Calculated properties

We ran r2SCAN+rVV10 on a neutral Pd-on-Bi antisite in Ca2Pd3Bi (R-3m) (24-atom cell) and found that its near-Fermi-level density of states (DOS, window half-width ≈ 0.4 eV) is 0.398 states/eV per atom. We ran HSE06 on NbCrGaC (P63mc) and found that its near-Fermi-level density of states (DOS, window half-width ≈ 0.4 eV) is 0.408 states/eV per atom. We ran r2SCAN+SOC on a Ta dopant on a Ti site in gamma TiAl (1 in 16) and found that its near-Fermi-level density of states (DOS, window half-width ≈ 0.4 eV) is 0.782 states/eV per atom. When a neutral As-site vacancy (site 1 of 2) in Y8SiAs4S3 (R-3m) (32-atom cell) is calculated with PBEsol, the near-Fermi-level density of states (DOS, window half-width ≈ 0.4 eV) is 0.298 states/eV per atom. When NiPtSi2 (Pmn21) is calculated with optB86b-vdW, the near-Fermi-level density of states (DOS, window half-width ≈ 0.4 eV) is 0.291 states/eV per atom. We ran mTASK on an Al dopant on a Ga site in Ti2GaC (R3m) (25% Al) and found that its near-Fermi-level density of states (DOS, window half-width ≈ 0.4 eV) is 0.326 states/eV per atom. We ran BEEF-vdW on Ag7Al (C2/m) and found that its near-Fermi-level density of states (DOS, window half-width ≈ 0.4 eV) is 0.290 states/eV per atom. We ran r2SCAN on LaOs2B2 (Fddd) and found that its near-Fermi-level density of states (DOS, window half-width ≈ 0.4 eV) is 0.413 states/eV per atom. When a neutral Ag-site vacancy in IrAgCu2Al4 (P3m1) (32-atom cell) is calculated with r2SCAN, the near-Fermi-level density of states (DOS, window half-width ≈ 0.4 eV) is 0.238 states/eV per atom. We ran PBEsol on an Al dopant on a Co site in Co4PdSe8 (I-4m2) (1 in 8) and found that its near-Fermi-level density of states (DOS, window half-width ≈ 0.4 eV) is 0.615 states/eV per atom. We ran r2SCAN on La4GeAsS2 (P2/m) and found that its near-Fermi-level density of states (DOS, window half-width ≈ 0.4 eV) is 0.277 states/eV per atom. We ran PBEsol on Cd substituting for In in Ba2Zn4InGe3 (P-4m2) (1 in 4) and found that its near-Fermi-level density of states (DOS, window half-width ≈ 0.4 eV) is 0.300 states/eV per atom. We ran r2SCAN on Mg5PbNb2Ir8 (Fmm2) (close pair) (remark: doubtful: the average over energy may be far from the value at the Fermi level itself, and can even change the other way) and found that its near-Fermi-level density of states (DOS, window half-width ≈ 0.4 eV) is 0.346 states/eV per atom. When a neutral Pt-site vacancy in CaLa2Pt2 (P4/mbm) (30-atom cell) is calculated with OFR2, the near-Fermi-level density of states (DOS, window half-width ≈ 0.4 eV) is 0.879 states/eV per atom. We ran MGGAC on a P dopant on an O site (next to 2 Ti and 1 V) in WTi2VO8 (Cmmm) (1 in 16) (remark: not the ground state) and found that its near-Fermi-level density of states (DOS, window half-width ≈ 0.4 eV) is 0.256 states/eV per atom, its spin polarisation in the vicinity of the Fermi level is 49.50 %, its total magnetization of the cell is 4.998 Bohr magnetons and its maximum spin magnetic moment on a single atom is 2.372 Bohr magnetons. When a neutral Cd-site vacancy (site 1 of 2) in Cd4SnSe5 (C2/m) (30-atom cell) is calculated with LDA, the near-Fermi-level density of states (DOS, window half-width ≈ 0.4 eV) is 0.254 states/eV per atom. We ran PBEsol on a neutral Ru-on-Ga antisite (11-fold site) in HfRuGa5 (P4/mmm) (28-atom cell) and found that its near-Fermi-level density of states (DOS, window half-width ≈ 0.4 eV) is 0.439 states/eV per atom. When a S dopant on a Se site (site 1 of 2) in Sc5SbSe4 (C2/m) (1 in 12) is calculated with PBEsol, the near-Fermi-level density of states (DOS, window half-width ≈ 0.4 eV) is 0.539 states/eV per atom. We ran rSCAN on Sc2MnMoO6 (R3) and found that its near-Fermi-level density of states (DOS, window half-width ≈ 0.4 eV) is 0.461 states/eV per atom, its spin polarisation in the vicinity of the Fermi level is -2.36 % and its maximum spin magnetic moment on a single atom is 4.364 Bohr magnetons. We ran HSE06 on a Ca dopant on a La site in La4Sn3 (I-43d) (6.25% Ca) (remark: doubtful) and found that its near-Fermi-level density of states (DOS, window half-width ≈ 0.4 eV) is 0.395 states/eV per atom. We ran r2SCAN+rVV10 on a neutral Ni-on-Fe antisite (next to 2 Co and 10 Ni) in Fe3Co2PtNi6 (Pmm2) (48-atom cell) and found that its near-Fermi-level density of states (DOS, window half-width ≈ 0.4 eV) is 0.619 states/eV per atom, its spin polarisation in the vicinity of the Fermi level is -54.25 %, its total magnetization of the cell is 66.73 Bohr magnetons and its maximum spin magnetic moment on a single atom is 3.180 Bohr magnetons. When Y3CoAl3Si2 (P31m) is calculated with SCAN, the near-Fermi-level density of states (DOS, window half-width ≈ 0.4 eV) is 0.310 states/eV per atom. We ran LDA on Ti2TaNbSe8 (Cm) and found that its near-Fermi-level density of states (DOS, window half-width ≈ 0.4 eV) is 0.447 states/eV per atom. We ran r2SCAN on a neutral Rh-site vacancy in IrRhNiAl3 (P3m1) (36-atom cell) and found that its near-Fermi-level density of states (DOS, window half-width ≈ 0.4 eV) is 0.416 states/eV per atom.